{"compound": "gaseous Ni(EtCp)(HCOO)", "method": "ωB97M-V//ωB97X-D3(BJ)", "remark": "the singlet is spin-contaminated, so the true gap may be twice this", "E(singlet) − E(triplet) [kJ mol⁻¹]": 27.7}
{"compound": "Lu_Mo point defect in suspended monolayer 2H-MoS₂", "method": "r2SCAN+rVV10", "remark": "a lower bound, as the guest's own compounds aren't counted; not checked against measurements", "neutral-state formation energy at Mo-rich chemical potentials, with hexagonal close-packed lutetium as the Lu source [eV]": 0.66, "neutral-state formation energy at S-rich chemical potentials, with hexagonal close-packed lutetium as the Lu source [eV]": -2.11}
{"compound": "the reaction Rh(CH2CHCH)* → Rh* + CH2CHCH* on Al/Rh-terminated RhAl(110) precovered with 11.9 Al per nm²", "system": "1.01 nm² cell", "method": "r2SCAN+rVV10//rev-vdW-DF2", "remark": "this method puts whole depositions too far uphill", "energy of reaction with all species adsorbed separately [eV]": -0.63}
{"compound": "Mo vacancy near the interface of amorphous HfO₂ on monolayer MoS₂", "system": "3.1 Å into the monolayer MoS2 from interface 2, at a site bonded to 6 S, Fermi level at the VBM of monolayer MoS2, against bcc Mo", "method": "HSE06+D3(BJ)", "remark": "one site in one model; the carrier is trapped on other atoms nearby; a hybrid's energy for a metal is a doubtful reference; not checked against measurements", "E_f (q = 0) [eV]": 7.99, "E_f (q = -1) [eV]": 8.89}
{"compound": "the aqueous cleavage of the Si-C bond of SiF3-C≡CH (a cluster model of a low-k film, as made or after a plasma) by OH⁻", "system": "3 further explicit waters, etchant at 1 mol/L, associative path", "method": "r2SCAN-D4/SMD//B3LYP-D4", "remark": "this method missed its lab check; no saddle was found, so a constrained structure stands in for it", "Gibbs free energy of the first transition state (Si-O bond formation and H transfer) relative to the separated reactants at 25 °C [kJ mol⁻¹]": 31.8}
{"compound": "B-O bond-breaking reaction in wet etching of borosilicate glass (modeled as a B(OH)₂-OSi(OH)₃ cluster) by aqueous OH⁻", "system": "6 additional explicit H₂O, etchant at 1 mol L⁻¹, associative reaction path", "method": "r2SCAN-D4/SMD//B3LYP-D4", "remark": "this method missed its lab check", "relative Gibbs energy of the pre-reactive complex (25 °C, separated reactants as zero) [kJ mol⁻¹]": -35.4, "ΔG of TS1 for B-O bond formation at 25 °C with respect to the separate reactants [kJ mol⁻¹]": -1.0, "G(first intermediate, adduct) − G(separated reactants) at 25 °C [kJ mol⁻¹]": -8.4, "ΔG(TS2, 2 H transfers) vs. separated reactants at 25 °C [kJ mol⁻¹]": -8.4, "free energy of intermediate 2 (an adduct) with respect to the isolated reactants at 25 °C [kJ mol⁻¹]": -38.1, "ΔG‡ for B-O bond cleavage via TS3 measured from the separated reactants at 25 °C [kJ mol⁻¹]": -0.3}
{"compound": "a-InGaZnO (In:Ga:Zn = 10:1:1)", "system": "In atom (bonded to 5 O; 3.83 Å from the defect) at an O vacancy with one H 2.5 Å away (charge -1; as H on metal; the missing O was bonded to 2 In and 1 Ga; the metals nearest to the vacant site are In at 1.4 Å, Ga at 1.6 Å, In at 2.2 Å, In at 3.2 Å and In at 3.5 Å)", "method": "r2SCAN meta-GGA", "remark": "not checked against measurements; a learned potential made the glass; metals trap two of the electrons, and in HSE06 such forms are almost never as stable as charge +1; without the cell's charged background, about 0.2 eV higher per unit of positive charge; with the core hole its sign may differ", "In 1s BE shift (initial state only) vs. mean In BE of the defect-free film [eV]": 0.12, "change in the atom's initial-state In 1s binding energy on introducing the defect [eV]": -0.07}
{"compound": "anatase TiO₂ supercell of 12 formula units with 4 Zn and 8 Sb substituting for Ti", "system": "lowest-energy configuration found, zero stress, space group Cm, ideal anatase axes with a ≤ b", "method": "r2SCAN+rVV10", "remark": "not checked against measurements", "unit-cell edge length a [Å]": 3.921, "lattice parameter b [Å]": 3.942, "length of lattice vector c [Å]": 9.805, "V_cell/Z [Å³]": 37.90, "maximum angular distortion of the unit cell from 90° [deg]": 0.3}
{"compound": "a-In-Ga-O (cation ratio In:Ga = 1:5)", "system": "O atom (bonded to 1 In and 2 Ga; 3.83 Å from the defect) at interstitial H (charge +1; as a hydroxyl; nearest metals Ga at 2.4 Å, Ga at 2.6 Å, Ga at 2.9 Å, Ga at 2.9 Å and In at 3.1 Å)", "method": "r2SCAN meta-GGA", "remark": "not checked against measurements; a learned potential made the glass; includes a lasting rearrangement of the glass; without the cell's charged background, about 0.2 eV higher per unit of positive charge; with the core hole its sign may differ", "O 1s BE shift (initial state only) vs. mean O BE of the defect-free film [eV]": -0.17, "change in the atom's initial-state O 1s binding energy on introducing the defect [eV]": -0.01}
{"compound": "a-InGaZnO (In:Ga:Zn = 2:1:3)", "system": "O atom (bonded to 3 In and 1 Zn; 3.41 Å from the defect) at interstitial H (charge -1; as a hydroxyl; nearest metals In at 2.3 Å, In at 2.5 Å, Zn at 2.5 Å, Zn at 2.6 Å and Zn at 2.7 Å)", "method": "r2SCAN meta-GGA", "remark": "not checked against measurements; a learned potential made the glass; metals trap two of the electrons, and in HSE06 such forms are almost never as stable as charge +1; without the cell's charged background, about 0.2 eV higher per unit of positive charge; with the core hole its sign may differ", "O 1s BE shift (initial state only) vs. mean O BE of the defect-free film [eV]": -0.26, "change in the atom's initial-state O 1s binding energy on introducing the defect [eV]": 0.07}
{"compound": "O loss from MoO₂Br₂* to give MoOBr₂* and O* on the Si-terminated (112) facet of tetragonal-phase MoSi₂ already carrying 7.3 H adatoms per nm²", "system": "supercell area of 1.24 nm²", "method": "harmonic transition-state theory on RPBE//rev-vdW-DF2", "remark": "the surface itself rearranges; the layer rearranges into a higher form than its reference, and a lower one may exist; may be too fast, as any rise to the separated fragments isn't counted", "log10 of the forward rate constant in s⁻¹ at 200 °C": 6.7, "log10 of the forward rate constant in s⁻¹ at 300 °C": 7.8, "log10 of the forward rate constant in s⁻¹ at 400 °C": 8.6, "log10(reaction probability per collision from the gas) at 300 °C, site blocking by the layer ignored": -4.2}
{"compound": "monoclinic HfO₂(1̄11) fluorinated to 18.3 F atoms/nm²", "system": "I atom (bonded to Hf, and to Hf of the surface) of intact adsorbed HfI4, adsorbed at a surface density of 0.76 × 10¹⁴ per cm²", "method": "r2SCAN on r2SCAN+rVV10 geometries", "remark": "the surface is metastable, as it has a lower form; at best metastable, as a reacted form is lower; a bond of the surface opens", "ground-state QTAIM charge of I [e]": -0.49, "Q_Bader of I (final state, incl. core-hole charge) [e]": 0.11, "ΔN_Bader of the adsorbate (core-hole state minus ground state, overestimates charge transfer)": 0.24}
{"compound": "reaction Ir(EtCp)(CO)2* → Ir(cyclo[C(CHCH3)CHCHCHCH])(CO)2* + H* on Ir(111)", "method": "harmonic transition-state theory on optB88-vdW//rev-vdW-DF2", "remark": "the same calculation in rev-vdW-DF2 missed its lab check on barriers; an adsorbate's ring lies on the surface, and has nearly left its metal", "log10 of the forward rate constant in s⁻¹ at 200 °C": 8.5, "log10 of the forward rate constant in s⁻¹ at 300 °C": 9.3, "log10 of the forward rate constant in s⁻¹ at 400 °C": 9.9, "300 °C reverse rate constant per site at unit coverages, log10(k/s⁻¹)": 4.2}
{"compound": "vacuum-separated Hf₀.₅Zr₀.₅O₂ (111) slab containing 5 cation planes and constructed from the nonpolar orthorhombic structure (space group Pbcn)", "system": "indexed with a = 4.9 Å, b = 5.7 Å, c = 5.2 Å, Hf and Zr on alternating planes, each surface with 2 × (2 F in place of one O) per 48 Å²", "method": "r2SCAN+rVV10", "remark": "not checked against measurements", "E_surf (mean of both faces, relative to the crystal and free HF and H2O at 0 K) [J m⁻²]": -0.11, "E_rel w.r.t. bulk monoclinic P21/c, HF(g) and H₂O(g) at 0 K [meV per cation]": 98.8, "bulk energy difference ΔE, parent phase minus monoclinic (P21/c) phase [meV per cation]": 131.9, "unsigned vacuum potential jump ΔV_vac between opposite faces [eV]": 0.06}
{"compound": "interstitial hydrogen in amorphous indium lanthanum oxide (In:La = 5:1)", "system": "Fermi energy at EC, chemical potential set by ½H₂", "method": "r2SCAN meta-GGA", "remark": "a learned potential made the glass; not checked against measurements", "site-to-site variation (standard deviation) of ΔHf for the defect with charge +1 [eV]": 0.27, "intersite standard deviation of the energy of formation at charge -1 (hydride centres only at charge -1) [eV]": 0.37}
{"compound": "β-gallium sesquioxide", "space_group": "C2/m", "system": "Ca_Ga-Ti_Ga associate, charge +1, spin 1/2, on the Ga site with 6 O at a mean 2.00 Å and the Ga site with 6 O at a mean 2.00 Å, about C1 symmetry, nucleus: Ga with 6 O at 1.93 to 2.07 Å, 2.07 Å from the atom with the most spin", "method": "HSE06 hybrid DFT", "e²qQ/h for ⁶⁹Ga [MHz]": 15.4, "asymmetry parameter of the electric-field-gradient (EFG) tensor": 0.57, "Voronoi atomic spin population ρ [electrons]": -0.005, "l = 0 projected spin population in the atom's PAW sphere [electrons]": -0.003, "atomic p spin population ρp (PAW sphere) [electrons]": -0.005}